At the transition-state theory on rev-vdW-DF2//r2SCAN+rVV10 level, the reaction O-[C3H9Si]* + HfCl4 → O-HfCl3* + [C3H9Si]Cl at a full inhibitor layer of (dimethylamino)trimethylsilane (bound by SiMe3(NMe2) + H* → SiC3H9* + C2H7N; 0.7 per nm²) on methylated amorphous SiO2 (a model of SiOCH), with 2.8 Si-CH3 and 1.4 OH per nm² (1.45 nm² cell, gas at 10 Pa) (remark: not checked against measurements; one patch of a glass that a learned potential made; the slab may have a lower form; with estimated vibrations) shows a log10 of the net rate per site in s⁻¹, ignoring competing reactions (150 °C) of -12.1, a log10 of the net rate per site in s⁻¹, ignoring competing reactions (250 °C) of -9.8 and a log10 of the net rate per site in s⁻¹, ignoring competing reactions (350 °C) of -8.2.
At the transition-state theory on rev-vdW-DF2//r2SCAN+rVV10 level, the reaction Mo(NtBu)2(NMe2)* + H2 → MoH(NtBu)(NHtBu)(NMe2)* on amorphous Si3N4 with 4.3 NH2 and 4.3 NH per nm², carrying the product of N-H* + Mo(NtBu)2(NMe2)2 → N-Mo(NtBu)2(NMe2)* + HNMe2 (10 Pa gas pressure, 2.33 nm² cell) (remark: not checked against measurements; its edge-sharing tetrahedra may be unusually reactive; one patch of a glass that a learned potential made; the product can fall back, so it assumes a further step that takes 1 s; the slab has a lower form; with estimated vibrations) shows a log10 of the net rate per site in s⁻¹, ignoring competing reactions (150 °C) of -16.2, a log10 of the net rate per site in s⁻¹, ignoring competing reactions (250 °C) of -15.3, a log10 of the net rate per site in s⁻¹, ignoring competing reactions (350 °C) of -14.8 and a log10 of the net rate per site in s⁻¹, ignoring competing reactions (450 °C) of -14.4.
According to transition-state theory on optB88-vdW//r2SCAN+rVV10, the reaction MoO2Cl2 → MoOCl2* + O* at a full inhibitor layer of butanethiol (bound by BuSH → C4H9S* + ½ H2; 5.7 per nm²), less one molecule per cell, on bare Ru(0001) surface (10 Pa gas pressure, 1.57 nm² cell) (remark: not checked against measurements; from a constrained structure, not a true saddle; the adsorbed precursor is ionized, so this holds only at about one per cell; the inhibitors move aside, over an unknown barrier; the product can fall back, so it assumes a further step that takes 1 s; the top may be a constrained point on the way into the layer; with estimated vibrations) has a log10 of the net rate per site in s⁻¹, ignoring competing reactions (250 °C) of 2.8, a log10 of the net rate per site in s⁻¹, ignoring competing reactions (400 °C) of -0.7 and a log10 of the net rate per site in s⁻¹, ignoring competing reactions (550 °C) of -3.0.